Within optB88-vdW//r2SCAN+rVV10, the reaction F* + HfCp(NMe2)3 → NMe2* + Hf(C5H5)F(NMe2)2 (HfCp(NMe2)3 = (cyclopentadienyl)tris(dimethylamido)hafnium) on amorphous SiO₂ surface with 4.1 F atoms per nm² (supercell area of 1.45 nm²) (remark: not checked against measurements; one patch of a glass that a learned potential made; the slab has a lower form) is found to have a ΔE, separated reactants → adsorbed products of -1.50 eV, a reaction energy from the separated reactants to the separated products of -0.67 eV and a ΔE_des (gaseous product) of 0.83 eV. The reaction [C2H5O]* + Hf(NMe2)4 → NMe2* + [C2H5O]Hf(NMe2)3 (Hf(NMe2)4 = tetrakis(dimethylamido)hafnium) at a full inhibitor layer of ethanol (bound by EtOH → C2H5O* + ½ H2; 5.7 per nm²), less one molecule per cell, on clean Ru(0001) (supercell area of 1.57 nm²) was studied in r2SCAN+rVV10 (remark: not checked against measurements; the separated products may be too high), where its reaction energy from the separated reactants to the separated products equals 0.11 eV. the reaction Mo(C6H6)* + O* → Mo(cyclo[CCHCHCHCHCH])* + OH* on Mo(110) was studied in r2SCAN+rVV10//rev-vdW-DF2 (remark: this method puts whole depositions too far uphill), where its reaction energy E_rxn, non-interacting separate adsorbates equals 0.72 eV.